* Ta4Al2CN (space group #164), (11-20) face, t_film = 6.0 Å: r2SCAN+SOC density of states within about 0.2 eV of the Fermi level 0.584 states/eV per atom
* Mg2Pd3Zn4 (space group #12), (0 1 0) face, t_film = 7.8 Å: r2SCAN meta-GGA density of states within about 0.2 eV of the Fermi level 0.324 states/eV per atom
* TiIr8 (space group #139), (1 1 0) face, t_film = 5.7 Å: DFT (PBEsol) density of states within about 0.2 eV of the Fermi level 1.244 states/eV per atom
* Sc5ZrSb6 (space group #12), (0 1 0) face, t_film = 12.3 Å: r2SCAN meta-GGA density of states within about 0.2 eV of the Fermi level 0.352 states/eV per atom
* CaCu2Zn2 (space group #139), (1 0 0) face, t_film = 6.2 Å: DFT (PBEsol) density of states within about 0.2 eV of the Fermi level 0.394 states/eV per atom
* Ba3Ag2Sn2 (space group #12), (0 1 0) face, t_film = 7.4 Å: AM05 density of states within about 0.2 eV of the Fermi level 0.609 states/eV per atom
* ZrTi2WN2 (space group #38), (0 1 0) face, t_film = 3.5 Å: DFT-LDA density of states within about 0.2 eV of the Fermi level 1.104 states/eV per atom
* V4Rh4Co (space group #139), (0 0 1) face, t_film = 3.6 Å: HSE06 hybrid DFT density of states within about 0.2 eV of the Fermi level 0.909 states/eV per atom
* YAg2GaAl (space group P4/nmm), (100) surface, 6.2 Å film: optB88-vdW density of states within about 0.2 eV of the Fermi level 0.590 states/eV per atom
* CaNi2SiAs (space group #107), (1 0 0) face, t_film = 7.9 Å: r2SCAN meta-GGA density of states within about 0.2 eV of the Fermi level 0.555 states/eV per atom
* Pd8In, (110) film, about 12 Å thick ({100} on the underlying cubic axes), with Ni for the outermost Pd: r2SCAN meta-GGA density of states within about 0.2 eV of the Fermi level 0.886 states/eV per atom, spin polarisation near the Fermi level -49.21 %, largest spin moment on one atom 1.021 μB
* CuIn, (10-10) film, about 11 Å thick: optB86b-vdW density of states within about 0.2 eV of the Fermi level 0.425 states/eV per atom